α-cristobalite SiO2(101) surface with 4.9 single silanol groups per nm², C atom (in C4H11N2, which has no bond to the surface; bonded to 2 N and C) of reacted N,N'-dimethylacetamidine (turned into C4H11N2 (with H from the slab, with no bond to the surface)), θ = 0.61 nm⁻² / PBEsol ΔSCF on r²SCAN+rVV10 geometries (remark: its lab check passed, but had no case like this; other products may be lower; less sure, as electrons probably drifted into a level that the hole pulls down) / binding energy Eb of the carbon 1s level with respect to the vacuum level of the surface without adsorbates (calibrated to one measured line) 293.65 eV